DFT results

compound  case  functional  remark  result
amorphous SiO$_{2}$ with a surface OH density of 4.1 nm⁻²  C atom (in C8H18N2W; bonded to N and 3 C; one of 2 alike) of the adsorbed product of the step O-H* + O-W(NtBu)2(NMe2)* → (O)2W(NtBu)2* + HNMe2 (earlier: W(NtBu)2(NMe2)2 binds at O-H and loses NMe2 as HNMe2), surface coverage 0.69 nm⁻²  r2SCAN ΔSCF on r2SCAN+rVV10 geometries  not checked against measurements; one small patch, and a learned potential made the glass; the surface is metastable, as it has a lower form; the product may have lower forms  core-level C 1s binding-energy shift (relative to C bonded to N and 3 C in gaseous W(NtBu)2(NMe2)2) 0.04 eV; initial-state part of the C 1s shift (relative to C bonded to N and 3 C in gaseous W(NtBu)2(NMe2)2) 0.59 eV; final-state (screening) part of the C 1s shift (relative to C bonded to N and 3 C in gaseous W(NtBu)2(NMe2)2) -0.55 eV
hydroxylated m-HfO$_{2}$(-111) with terminal and bridging OH coverages of 2.3 and 2.3 nm⁻²  C atom (in CHO2; bonded to H and 2 O) of reacted HCOOH (split into CHO2 (on Hf) and H (on O)), surface coverage 0.76 nm⁻²  HSE06 ΔSCF on r2SCAN+rVV10 geometries  not checked against measurements; other products may be lower; less sure, as electrons probably drifted into a level that the hole pulls down  core-level C 1s binding-energy shift (relative to C bonded to H and 2 O in gaseous HCOOH) -1.66 eV
pristine ruthenium (0001) substrate  C atom (in C3H7Cl2Si; bonded to 2 H and 2 C) of reacted Si(nPr)Cl3 (split into C3H7Cl2Si (on Ru) and Cl (on Ru)), surface coverage 0.99 nm⁻²  RPBE ΔSCF on r2SCAN+rVV10 geometries  not checked against measurements; other products may be lower  core-level C 1s binding-energy shift (relative to C bonded to 2 H and 2 C in gaseous Si(nPr)Cl3, after adding the adsorbate-free surface's work function) -1.52 eV
Si(100)-(2×1) with every dimer capped by one OH and one H, the OH groups aligned on one side of the row  C atom (in C2HF3O2; bonded to 3 F and C) of reacted CF3COOH (inserted into a surface Si-Si bond), surface coverage 0.85 nm⁻²  PBEsol ΔSCF on r2SCAN+rVV10 geometries  not checked against measurements; other products may be lower; less sure, as electrons probably drifted into a level that the hole pulls down  core-level C 1s binding-energy shift (relative to C bonded to 3 F and C in gaseous CF3COOH) -2.50 eV
amorphous Al$_{2}$O$_{3}$ with a surface OH density of 7.2 nm⁻²  C atom (bonded to 3 H and O) of intact adsorbed MeOH, surface coverage 0.90 nm⁻²  r2SCAN ΔSCF on r2SCAN+rVV10 geometries  not checked against measurements; one small patch, and a learned potential made the glass; the surface is metastable, as it has a lower form  core-level C 1s binding-energy shift (relative to C bonded to 3 H and O in gaseous MeOH) 0.03 eV; initial-state part of the C 1s shift (relative to C bonded to 3 H and O in gaseous MeOH) 1.11 eV; final-state (screening) part of the C 1s shift (relative to C bonded to 3 H and O in gaseous MeOH) -1.08 eV